DFT results

1. amorphous InGaZnO4 (cooled at 270 K/ps), Ga atom (neighbours O at 1.80, 1.83 and 1.90 Å; H at 1.58 Å; nearest metal In at 2.95 Å; 1.58 Å from the defect) at an O vacancy holding one H (charge +1; as H on metal; the missing O was bonded to 2 In and 1 Ga; nearest metals Ga at 1.9 Å, In at 2.1 Å, In at 2.5 Å, Ga at 3.5 Å and In at 3.5 Å): LAK ΔSCF on r2SCAN geometries (remark: not checked against measurements; a learned potential made the glass; without the cell's charged background, about 0.2 eV higher per unit of positive charge) ΔBE(Ga 2p) relative to the Ga mean in the defect-free film 0.12 eV